Computed values

Task: estimate the r²SCAN result for an O atom (neighbours Ga at 1.85 Å (which has 4 O), Ga at 1.86 Å (4 O), In at 2.13 Å (4 O); 2.95 Å from the defect) at an O vacancy (charge 0; the missing O was bonded to 3 In and 1 Ga; nearest metals In at 1.5 Å, In at 2.1 Å, Ga at 2.5 Å, In at 2.8 Å and Ga at 3.5 Å) in amorphous-phase InGaZnO4 (remark: such values missed their lab check; a learned potential made the glass).
Answer: oxygen-17 quadrupolar coupling C_Q 6.41 MHz and quadrupolar asymmetry parameter η_Q 0.39

Task: estimate the transition-state theory on rev-vdW-DF2//r2SCAN+rVV10 result for the reaction C5H13O2Si* → C3H7* + C2H6O2Si* at a full inhibitor layer of trimethoxy(propyl)silane (bound by Si(nPr)(OMe)3 → SiC5H13O2* + CH3O*; 1.7 per nm²) on bare TiN(100) (1.78 nm² cell) (remark: r2SCAN+rVV10 missed its lab check on layers' densities and losses; an unconfirmed saddle; the saddle may be that of another motion; with estimated vibrations).
Answer: Arrhenius activation energy E_a,f of the forward step, T = 250 °C 1.61 eV, 250 °C rate constant in the forward direction, as log10(k/s⁻¹) -2.0 and log10(forward TOF / s⁻¹) at 250 °C, without the back reaction -2.0

Q: What does transition-state theory with Eckart tunneling on ωB97M-V//ωB97X-D3(BJ) give for the gas-phase ligand exchange NbF5 + SiH2I2 → NbF4I + SiH2FI (remark: not checked against measurements)?
A: The log10 of the high-pressure-limit rate constant (cm³ molecule⁻¹ s⁻¹) at 100 °C is -21.8, the log10 of the high-pressure-limit rate constant (cm³ molecule⁻¹ s⁻¹) at 200 °C is -20.3, the log10 of the high-pressure-limit rate constant (cm³ molecule⁻¹ s⁻¹) at 300 °C is -19.3 and the log10 of the high-pressure-limit rate constant (cm³ molecule⁻¹ s⁻¹) at 400 °C is -18.6.

Q: What does scalar-relativistic Hartree-Fock give for a pair of neutral Li and In atoms in vacuum (zero of energy at infinitely separated atoms, lowest electronic state obtained) (remark: not checked against measurements)?
A: The pair potential V(r) at r = 0.35 Å is 864.8 eV, the pair potential V(r) at r = 0.4 Å is 611.1 eV, the pair potential V(r) at r = 0.45 Å is 445.5 eV, the pair potential V(r) at r = 0.5 Å is 334.7 eV, the pair potential V(r) at r = 0.6 Å is 202.5 eV and the pair potential V(r) at r = 0.7 Å is 128.1 eV.